First-principles data

Compound	Space group	Functional	Remark	Excess enthalpy over a mechanical mixture of R-3 Si2S3 and R-3 Sn2S3 [meV per atom]
SnSiS3	#161	LDA	doubtful: it includes the strain energy of another functional's geometry	-43.82